formula & case & theory & remark & result \\
\hline
MoOBr3 on the (110) surface of molybdenum & - & r2SCAN+rVV10//rev-vdW-DF2 & the same calculation in rev-vdW-DF2 missed its lab check & adsorption energy (negative if bound) -6.42 eV; formation energy (against Mo(s), HBr(g), H2O(g) and H2(g)) -7.18 eV \\
Ru(dmbd)(CO)3 adsorbed on Ru(10-15) & dmbd: 2,3-dimethylbutadiene & r2SCAN+rVV10//rev-vdW-DF2 & the same calculation in rev-vdW-DF2 missed its lab check & adsorption energy (negative if bound) -4.77 eV; formation energy (against Ru(s), CH4(g), H2O(g) and H2(g)) 7.88 eV \\
HBr adsorbed at the a-Al2O3 surface with an F density of 7.2 per nm² & non-dissociative adsorption, θ = 0.90 nm⁻² & ωB97M-V//r2SCAN+rVV10 & not checked against measurements; one small patch, and a learned potential made the glass; the surface is metastable, as it has a lower form; a bond of the surface opens & adsorption energy (negative if bound) -0.56 eV \\
MeOH adsorbed on α-cristobalite SiO2(101) with 4.9 F per nm² & non-dissociative adsorption, θ = 0.61 nm⁻² & r2SCAN+rVV10 & not checked against measurements & adsorption energy (negative if bound) -0.44 eV \\
HfCp(NMe2)3 adsorbed on bare bixbyite Y2O3(111) & non-dissociative adsorption, θ = 0.52 nm⁻² & ωB97M-V//r2SCAN+rVV10 & not checked against measurements & adsorption energy (negative if bound) -3.14 eV \\
InMe3 adsorbed on chlorinated rutile TiO2(110), with 2.6 terminal Cl and 2.6 bridging Cl per nm² & non-dissociative adsorption, θ = 0.87 nm⁻² & RPBE-D3//r2SCAN+rVV10 & not checked against measurements; partly dissociated, with a bond stretched by over 18%; depends on the slab's thickness; at best metastable, as a reacted form is lower in r2SCAN+rVV10 & adsorption energy (negative if bound) -1.08 eV \\
NH2 on rutile SnO2(110) with a fluorinated surface of 4.7 terminal and 4.7 bridging F per nm² & non-dissociative adsorption, θ = 0.78 nm⁻² & ωB97M-V//r2SCAN+rVV10 & not checked against measurements; depends on the slab's thickness & adsorption energy (negative if bound) -0.87 eV \\
MoCl5 on mixed F/NH-terminated β-Si3N4(0001), 6.0 F and 6.0 NH per nm² & non-dissociative adsorption, θ = 0.67 nm⁻² & rev-vdW-DF2//r2SCAN+rVV10 & not checked against measurements & adsorption energy (negative if bound) -0.48 eV \\
AlH3/IrAl(110) with mixed Al/Ir termination & - & rev-vdW-DF2 & this method missed its lab check; a bond is so stretched that an adsorbate may be little more than its pieces & adsorption energy (negative if bound) -3.73 eV; formation energy (against Al(s) and H2(g)) -2.34 eV \\
HF adsorbed on Al-terminated RuAl(100) & - & RPBE//rev-vdW-DF2 & the same calculation in rev-vdW-DF2 missed its lab check; some starts fell apart, so it may be short-lived & adsorption energy (negative if bound) -0.16 eV \\
CF2 adsorbate on a bare silicon (100) substrate, p(2×2) buckled-dimer surface & non-dissociative adsorption, θ = 0.85 nm⁻² & rev-vdW-DF2//r2SCAN+rVV10 & the same calculation in r2SCAN+rVV10 missed its lab check & adsorption energy (negative if bound) -2.40 eV \\
H2S adsorbed on amine-functionalized monoclinic HfO2(001) with bridging NH2 and bridging OH at 3.8 and 3.8 per nm², respectively & non-dissociative adsorption, θ = 0.95 nm⁻² & RPA+rSE@PBEsol//r2SCAN+rVV10 & not checked against measurements; the surface is metastable, as it has a lower form & adsorption energy (negative if bound) -0.50 eV \\
SiH(NMe2)3 adsorbed on a free sheet of graphene & coverage 0.77 per nm², intact & rev-vdW-DF2//r2SCAN+rVV10 & not checked against measurements & adsorption energy (negative if bound) -0.54 eV \\
H2O/NiAl(110) with mixed Al/Ni termination & - & rev-vdW-DF2 & this method missed its lab check & adsorption energy (negative if bound) -0.55 eV \\
SiH4 adsorbed on the hydroxylated (-111) surface of monoclinic ZrO2 carrying 2.3 terminal OH, 2.3 bridging OH and 2.3 H2O per nm² & non-dissociative adsorption, θ = 0.75 nm⁻² & HSE06-D3//r2SCAN+rVV10 & not checked against measurements & adsorption energy (negative if bound) -0.46 eV \\
Ir(acac)(CO)2 adsorbed on Ir(111) precovered with 5.0 O per nm² & 1.61 nm² cell, acac: acetylacetonate & rev-vdW-DF2 & this method missed its lab check on clean surfaces & adsorption energy (negative if bound) -2.49 eV; change in adsorption energy from the clean surface (positive if weaker) 0.50 eV \\
cyclo-CH2CH2CH2CH2CH2CH2CHCH adsorbed on Cu(111) & - & rev-vdW-DF2 & this method missed its lab check & adsorption energy (negative if bound) -0.81 eV; formation energy (against CH4(g) and H2(g)) 6.05 eV \\
GaMe3 adsorbed on fluorinated bixbyite In2O3(111), with 10.1 F per nm² & non-dissociative adsorption, θ = 0.56 nm⁻² & rev-vdW-DF2//r2SCAN+rVV10 & not checked against measurements; one of several forms of this termination; at best metastable, as a reacted form is lower in r2SCAN+rVV10; a bond of the surface opens & adsorption energy (negative if bound) -0.87 eV \\
Si(nPr)Cl3 adsorbed on bare RuO2(110) & non-dissociative adsorption, θ = 0.85 nm⁻² & vdW-DF2 & the same calculation in r2SCAN+rVV10 missed its lab check; at best metastable, as a reacted form is lower in r2SCAN+rVV10 & adsorption energy (negative if bound) -1.08 eV \\
TiCl4 on GaN(0001) terminated by a 3:1 mix of OH and H2O on the top Ga atoms & non-dissociative adsorption, θ = 0.95 nm⁻² & ωB97M-V//r2SCAN+rVV10 & not checked against measurements; partly dissociated, with a bond stretched by over 18%; the slab has an unscreened polarization field; the surface is metastable, as it has a lower form; a bond of the surface opens & adsorption energy (negative if bound) -1.51 eV \\
octafluorocyclobutane adsorbed on bare Rh(111) & non-dissociative adsorption, θ = 1.01 nm⁻² & r2SCAN+rVV10 & this method missed its lab check & adsorption energy (negative if bound) -0.47 eV \\
F2 adsorbed on 4H-SiC(0001), with one OH on each top Si atom & coverage 1.02 per nm², intact & ωB97M-V//r2SCAN+rVV10 & not checked against measurements; an idealized termination; at best metastable, as a reacted form is lower in r2SCAN+rVV10 & adsorption energy (negative if bound) -0.06 eV \\
CuCl adsorbed on θ-CuAl2(001) with Al termination & - & r2SCAN+rVV10//rev-vdW-DF2 & the same calculation in rev-vdW-DF2 missed its lab check; some starts fell apart, so it may be short-lived & adsorption energy (negative if bound) -3.65 eV; formation energy (against Cu(s), HCl(g) and H2(g)) -1.18 eV \\
C2H4 adsorbed on Si-terminated TiSi(210) (axes b < c < a) & - & optB88-vdW//rev-vdW-DF2 & the same calculation in rev-vdW-DF2 missed its lab check & adsorption energy (negative if bound) -0.72 eV; formation energy (against CH4(g) and H2(g)) 1.60 eV \\